Simulation summary

Task: estimate the r²SCAN result for the 24 Ga atoms in reduced-density amorphous InGaZnO₄ (ρ = 4.75 g cm⁻³) (sample 2, generated by quenching, no defect introduced) (remark: such values missed their lab check; a learned potential made the glass).
Answer: mean size of the quadrupole coupling C_Q of ⁷¹Ga (over all) 18.7 MHz